Simulation summary

bare Al(111), Cl atom (bonded to Al of the surface; one of 2 alike) of intact adsorbed Si2Cl6, coverage 0.91 per nm² / r2SCAN+rVV10 (remark: partly dissociated, with a bond stretched by over 18%; at best metastable, as a reacted form is lower) / interatomic distance of the Cl-Al bond (adsorbate to substrate) 2.32 Å / vertical distance above the highest heavy atom of the adsorbate-free surface 2.6 Å
siloxane-bridged bare (0001) termination of α-quartz SiO2, Cl atom (bonded to Al) of intact adsorbed AlMe2Cl, at a coverage of 0.70/nm² / r2SCAN+rVV10 / Cl–Al bond length 2.14 Å / vertical distance above the highest heavy atom of the adsorbate-free surface 2.7 Å